| formula | space group | system | theory | remark | result |
|---|---|---|---|---|---|
| SnHfO4 | I4_1/a, No. 88 | - | DFT-PBEsol | - | volume 11.2 A^3/atom |
| ordered Sc0.5In0.5N | R-3m, No. 166 | - | DFT-PBEsol | without LO-TO splitting | top zone-centre optical mode 580 cm⁻¹ |
| HfSeTe | - | sheet, +1.2% biaxial strain in its plane | DFT-PBEsol | - | vacuum work function 4.78 eV |
| SnCdO2 | P4/nmm, No. 129 | - | rev-vdW-DF2 | - | formation enthalpy -1.14 eV/atom |
| ordered MgS0.5Se0.5 | P-4m2, No. 115 | - | DFT-HSE06 | - | calculated E_gap 3.85 eV |
| Si2CGe | P3m1, No. 156 | -1.2% [0001] uniaxial strain | PET-OMat-S (machine-learned potential) | - | E_strain 1.476 meV per atom; applied uniaxial stress (σ > 0 for tension) -2.505 GPa |
| YKS2 | R-3m, No. 166 | - | PET-MAD-S 1.6 (machine-learned potential) | - | bulk modulus B_0 46 GPa |
| SnTi2PbO6 | P4/mmm, No. 123 | under 6 GPa pressure | DFT-PBE | without LO-TO splitting | top zone-centre optical mode 718 cm⁻¹ |